First-principles data

We ran r2SCAN on TaNbRh2 in P4/mmm and found that its elastic constant (C11) is 391 GPa, its elastic constant (C12) is 145 GPa, its elastic constant (C13) is 184 GPa, its elastic constant (C33) is 405 GPa, its elastic constant (C44) is 111 GPa and its elastic constant (C66) is 30.7 GPa.
When GaSbS3 in P21/c is calculated with r²SCAN+rVV10 shifted to the HSE06 gap, the refractive index at long wavelengths is 2.70, the electronic permittivity is 7.31, the refractive index at 589 nm is 2.95, the birefringence at long wavelengths is 0.178, the birefringence at 589 nm is 0.243 and the onset of direct absorption at 1 per μm is 2.88 eV.
When MgPd₂In₃ in No. 63 is calculated with r2SCAN, the colour CIELAB (L*) is 85, the colour CIELAB (a*) is 0.00, the colour CIELAB (b*) is 1 and the colour CIELAB (C*) is 1.
When C₂S₂Cl₄ in No. 14 is calculated with r²SCAN+rVV10 shifted to the HSE06 gap, the refractive index at long wavelengths is 1.88, the electronic permittivity is 3.52, the refractive index at 589 nm is 1.91, the birefringence at long wavelengths is 0.136, the birefringence at 589 nm is 0.145 and the Abbe number is 34.
When Ca2PtGa3 in Cm is calculated with r2SCAN, the formation energy is -0.8 eV per atom.
When Ti₄Ru₃Ir in No. 47 is calculated with r2SCAN, the elastic constant (C44) is 155 GPa, the elastic constant (C55) is 98.9 GPa and the elastic constant (C66) is 99.1 GPa.
We ran r2SCAN on CrTi3S6 in R-3 and found that its states at the Fermi level is 0.42 per eV per atom.
We ran r²SCAN+rVV10 on Ba₂SrI₆ in No. 189 and found that its nearest neighbours (Sr–I) is 3.37 Å and its nearest neighbours (Ba–I) is 3.48 Å.
We ran r2SCAN on Yb2MgIrO6 in R-3 and found that its magnetisation is 0.30 T and its spin polarisation at Fermi level is -100 %.
We ran HSE06 on Ni5Cr(PO4)6 in R3 and found that its theoretical band gap is 0.6 eV.
When PuCo2Si2 in I4/mmm is calculated with r2SCAN, the permittivity at 633 nm (ε1) is 0.11 and the permittivity at 633 nm (ε2) is 21.
When C₁₀H₁₂O₄ in No. 2 is calculated with r²SCAN+rVV10 shifted to the HSE06 gap, the refractive index at long wavelengths is 1.95, the electronic permittivity is 3.82, the refractive index at 589 nm is 2.31, the birefringence at long wavelengths is 1.036, the birefringence at 589 nm is 1.762 and the onset of direct absorption at 1 per μm is 2.50 eV.